compound; space group; system; method; remark; result
rocksalt CdS; -; (111)-plane biaxial strain: +1%; TM; -; "E_strain 1.294 meV per atom; average in-plane stress (σxx + σyy)/2 (tensile > 0) 1.220 GPa"
tetragonal TiBaLi2O4; I-42m; -0.75% [001] uniaxial strain; rigid-ion Morse (force field); -; "E_strain 0.217 meV per atom; tension-positive uniaxial stress -0.696 GPa"
cubic Cr3Si; Fm-3m; -1.6% [001] uniaxial strain; SevenNet-0 (machine-learned potential); -; "E_strain 0.999 meV per atom; tension-positive uniaxial stress -1.794 GPa"
NaRhS2; P-3m1; -1% uniaxial strain along [11-20]; SevenNet-0 (machine-learned potential); -; "E_strain 0.393 meV per atom; tension-positive uniaxial stress -0.677 GPa"
Sc2AlGaN4; C2/m; +2.4% biaxial strain in the (001) plane; BLYP; -; "E_strain 8.268 meV per atom; average in-plane stress (σxx + σyy)/2 (tensile > 0) 4.690 GPa"
rhombohedral Al2In3P2Sb3; R3m; (0001)-plane biaxial strain: +1.5%; SevenNet-0 (machine-learned potential); -; "E_strain 3.040 meV per atom; average in-plane stress (σxx + σyy)/2 (tensile > 0) 1.063 GPa"
orthorhombic PdSrH4; Immm; +1.5% shear deformation between [001] and [100]; PET-OMAD-S (machine-learned potential); -; "E_strain 0.069 meV per atom; τ 0.112 GPa"
MgCd3S4; P3m1; +1.5% uniaxial strain along [0001]; PET-OMAD-S+D3(BJ) (machine-learned potential); -; "E_strain 1.008 meV per atom; tension-positive uniaxial stress 0.932 GPa"
tetragonal NiPd2Sc3; P4/mmm; -3% [110] uniaxial strain; DFT-HSE06; doubtful; E_strain 6.345 meV per atom
2H-MoTe2; P6_3/mmc; uniaxially strained by +2.25% along [1-100], zero transverse strain; rev-vdW-DF2; -; "E_strain 4.586 meV per atom; tension-positive uniaxial stress 2.569 GPa"
4H-SnS2; P6_3mc; (0001)-plane biaxial strain: +4.5%; r²SCAN+rVV10; -; "E_strain 41.81 meV per atom; average in-plane stress (σxx + σyy)/2 (tensile > 0) 6.071 GPa"
L10 PtFe; P4/mmm; +3% [100] uniaxial strain; r²SCAN+rVV10; doubtful; E_strain 10.67 meV per atom
triclinic AlInHg2I4; P1; (001) plane strained biaxially by +2.25%, remaining dimensions unchanged; DFT-PBEsol; -; "E_strain 2.846 meV per atom; average in-plane stress (σxx + σyy)/2 (tensile > 0) 0.506 GPa"
rhombohedral ZnGaScO4; R3m; (0001) plane strained biaxially by +1.5%, remaining dimensions unchanged; DFT-PBEsol; -; "E_strain 6.280 meV per atom; average in-plane stress (σxx + σyy)/2 (tensile > 0) 5.769 GPa"
Pb3Sn3S2Se4; P-3m1; +2.25% uniaxial strain along [1-100]; DFT-PBEsol; -; "E_strain 2.430 meV per atom; tension-positive uniaxial stress 1.330 GPa"
trigonal Ga2PAs; P3m1; (0001) plane strained biaxially by +1%, remaining dimensions unchanged; GFN1-xTB (tight binding); -; "E_strain 2.211 meV per atom; average in-plane stress (σxx + σyy)/2 (tensile > 0) 1.502 GPa"